Calculated properties

- the aqueous cleavage of the Si-N bond of Si(NH2)(OH)2-N(SiH3)2 (a cluster model of silicon nitride) by HF, 3 further explicit waters, etchant at 1 mol/L, associative path: ωB97M-V/SMD//B3LYP-D4 (remark: this method missed its lab check) electronic energy ΔE of the third TS (transfer of H) measured from the isolated reactants -22.6 kJ/mol
- amorphous In-Ga oxide (In:Ga = 2:1), O atom (bonded to 3 In and 1 Ga at 1.93 to 2.26 Å), defect-free, quenched sample 3: LAK on r²SCAN geometries (remark: such values missed their lab check; a learned potential made the glass) ¹⁷O NMR quadrupolar coupling parameter C_Q 2.75 MHz
- Si$_{30}$B$_{8}$O$_{72}$ model of borosilicate glass with four B for every 15 Si, reaction Si-O + NH3 → Si-NH2 + H-O of one molecule with one Si-O bond, at one 1.62 Å bond picked for a low transition state, with the attacked Si bonded to 4 O, and the leaving O to 1 B and 1 Si at an angle of 126° to the bond, in the product: r²SCAN+rVV10 (remark: the glass is a bond-switching model; other bonds change too) distance between the attacked Si and the leaving O 3.39 Å, separation between the Si under attack and the incoming molecule's N 1.70 Å, distance between the N of the molecule and the transferred H 2.99 Å, r(leaving O···transferred H) 0.97 Å
- single Si vacancy in the near-interface region of Si$_{2}$N$_{2}$O on (001)-oriented Si, 0.9 Å into the Si from interface 1, at a site bonded to 2 N + 2 Si: HSE (remark: one site in one model; the carrier is trapped on other atoms nearby; its rebonding leaves an atom further out short of a bond) M$_{tot}$ (spin) for charge state +1 1 Bohr magnetons, shortest distance between neighboring atoms across the vacancy, N-Si, charge state +1 1.76 Å, max. Hirshfeld spin per atom (Si, q = +1) 0.23 Bohr magnetons
- clean rutile SnO$_{2}$(110), ordered monolayer of the alcohol C4H10O (R-OH → RO* + H*, R = butyl, H* on a surface anion), 3.11 molecules/nm², 2 per cell: r²SCAN+rVV10 on rev-vdW-DF2 geometries (remark: this kind of calculation missed its lab check; sensitive to the slab's thickness; such changes were mostly too negative) work function shift relative to the uncoated surface, from the vacuum potential step in the absence of band bending -1.31 eV
- the aqueous cleavage of the Ge-Si bond of GeH(SiH3)(OH)-SiH3 (a cluster model of SiGe) by water (helped by NH3), 3 further explicit waters, etchant at 1 mol/L, associative path: LC-ωPBE-D3(BJ)/SMD//B3LYP-D4 (remark: this method missed its lab check) G(reactant complex) − G(separated reactants) at 25 °C 17.5 kJ/mol, free-energy difference at 25 °C (first intermediate, an adduct, minus separated reactants) 53.6 kJ/mol, relative free energy of TS2 at 25 °C (Ge-Si cleavage, separated reactants taken as zero) 132.1 kJ/mol, relative free energy of the bond-cleaved second intermediate bearing a new group on its center (25 °C, sum of isolated reactants set to zero) 122.2 kJ/mol, ΔG(TS3, H transfer) vs. separated reactants at 25 °C 128.1 kJ/mol, relative Gibbs energy of the post-reaction complex (25 °C, separated reactants as zero) 6.6 kJ/mol
- monoclinic hafnium(IV) oxide (space group P2$_{1}$/c), pair made of Hf-site Ca and Hf-site W (Ca$_{\mathrm{Hf}}$–W$_{\mathrm{Hf}}$), charge +1, spin 1/2, about C1 symmetry, nucleus: Hf with 7 O at 2.05 to 2.26 Å, 3.78 Å from the atom with the most spin: HSE (remark: this charge is never the stable one) net spin within the atom's Voronoi cell -0.001 electrons, d-projected spin magnetization within the atom's PAW sphere -0.001 electrons
- amorphous gallium-zinc oxide (1:5 Ga:Zn), O atom (bonded to 1 Ga and 3 Zn; 2.62 Å from the defect) at interstitial H (charge -1; as a hydroxyl; nearest metals Zn at 2.3 Å, Zn at 2.4 Å, Zn at 2.5 Å, Ga at 2.5 Å and Zn at 2.7 Å): r²SCAN (remark: not checked against measurements; a learned potential made the glass; metals trap two of the electrons, and in HSE06 such forms are almost never as stable as charge +1; includes a lasting rearrangement of the glass; without the cell's charged background, about 0.2 eV higher per unit of positive charge; with the core hole its sign may differ) O 1s binding energy shift in the initial-state approximation, relative to the O mean in the pristine film 0.17 eV, initial-state O 1s core-level shift (CLS) from the same atom's binding energy in the pristine structure -0.19 eV
- C-type yttrium sesquioxide, pair made of Y-site Ca and Y-site Hf (Ca$_{\mathrm{Y}}$–Hf$_{\mathrm{Y}}$), charge +1, spin 1/2, on the Y site with 6 O at a mean 2.28 Å and the Y site with 6 O at a mean 2.28 Å, about C1 symmetry, nucleus: Hf with 6 O at 2.06 to 2.21 Å, part of the defect, 5.6 Å from the atom with the most spin: HSE (remark: the isotropic part lacks core polarization) ¹⁷⁷Hf Fermi contact hyperfine interaction -0.09 MHz, dipolar ¹⁷⁷Hf hyperfine coupling constant T (A∥ = a$_{iso}$ + 2T) 0.01 MHz
- hafnium(III) nitride (space group Fm$\bar{3}$m), unsupported (110) film with a thickness of 0.64 nm, made, number of atomic layers: 4, T: 300 K, transport axis: [1$\bar{1}$0]: r²SCAN (remark: not checked against measurements; magnetic here, unlike the bulk, perhaps spuriously; functionals differ widely on its moments) width-normalized ballistic conductance 6.18 G₀/nm, Sharvin conductance per unit area 0.752 ×10¹⁵ S/m², Sharvin conductance per unit area relative to the bulk value 0.651, ratio of electrical conductivity to that of the bulk for a common constant relaxation time 0.372, percentage of ballistic conductance carried by majority-spin electrons 61 %
- monoclinic zirconium(IV) oxide (space group P2$_{1}$/c), pair made of Zr-site Ge and Zr-site Si (Ge$_{\mathrm{Zr}}$–Si$_{\mathrm{Zr}}$), charge 0, C1 symmetry, local vibrational mode: the 2nd highest of 2, mainly a stretch of O-Si: r²SCAN fraction of the mode's kinetic energy on one O atom 1.65 Å from the defect Si atom 0.58, KE(defect Si)/KE(mode) 0.28, fraction of the mode's kinetic energy on one O atom 1.71 Å from the defect Si atom 0.04
- zinc telluride, Zn-site Al (Al$_{\mathrm{Zn}}$), charge +1, Td symmetry, local vibrational mode: the only one, 3-fold degenerate: RPBE at r²SCAN's lattice harmonic mode frequency ω (64-site supercell, Brillouin zone sampled at one point) 307 cm-1